Computed values

formula & functional & remark & activation energy including any defect formation [eV] \\
\hline
S diffusion in bulk Ru & RPBE & the same calculation in r2SCAN missed its lab check & 2.76 \\